formula; space group; method; result
LaSc2Pd4Zn; R-3m, No. 166; DFT (r2SCAN); "average Bader charge of La 1.53 e; average Bader charge of Sc 1.58 e; average Bader charge of Pd -1.23 e; average Bader charge of Zn 0.23 e"
γ2-Mn5Al8; R3m, No. 160; DFT (r2SCAN); volume per atom 14 Å^3/atom